Simulation summary

At the harmonic transition-state theory on r2SCAN+rVV10//rev-vdW-DF2 level, the reaction CH4* → CH3* + H* on Ru/Si-terminated CsCl-type RuSi(110) precovered with 8.2 CH3 per nm² (surface cell area 0.97 nm²) (remark: the same calculation in rev-vdW-DF2 missed its lab check on clean surfaces' barriers; the barrier may be too high, as the path starts above the reactants' lowest state; the surface itself rearranges; the layer rearranges into a higher form than its reference, and a lower one may exist) shows a log₁₀ of the reaction probability per gas-surface collision at 300 °C, without blocking by the layer of -17.7.

According to harmonic transition-state theory on optB88-vdW//rev-vdW-DF2, the reaction Ru(cymene)(tmm)* → Ru(CH2C(CH)CH2)(cymene)* + H* on Ru(0001) precovered with 1.9 tmm per nm² (1.59 nm² cell, cymene: p-cymene, tmm: trimethylenemethane) (remark: the same calculation in rev-vdW-DF2 missed its lab check on clean surfaces' barriers; the barrier may be too low, as DFT didn't follow the whole path; any barrier to entering the layer is left out; may be too fast, as any rise to the separated fragments isn't counted) has a log₁₀ of the reaction probability per gas-surface collision at 300 °C, without blocking by the layer of -0.1.

At the harmonic transition-state theory on rev-vdW-DF2 level, dissociation of adsorbed O2 into 2 adsorbed O atoms on Rh(211) at an O precoverage of 7.5 nm⁻² (surface cell area 1.07 nm²) (remark: this method missed its lab check on clean surfaces' barriers; the layer rearranges into a higher form than its reference, and a lower one may exist; any barrier to entering the layer is left out; no saddle, as the path falls straight to the products) shows a log₁₀ of the reaction probability per gas-surface collision at 300 °C, without blocking by the layer of 0.0.

According to harmonic transition-state theory on rev-vdW-DF2, the reaction SiH3N(CH3)2* → SiH2N(CH3)2* + H* on Si-terminated Mo3Si(110) precovered with 16.3 O per nm² (1.35 nm² cell) (remark: this method missed its lab check on clean surfaces' barriers; the surface itself rearranges; counts from the reactant's rearranged layer; the top may be too high, as its layer is in a higher form than the reactant's; the search may have missed a lower arrangement of the layer; may include a further rebuilding of the surface; any barrier to entering the layer is left out; may be too fast, as any rise to the separated fragments isn't counted) has a log₁₀ of the reaction probability per gas-surface collision at 300 °C, without blocking by the layer of 0.0.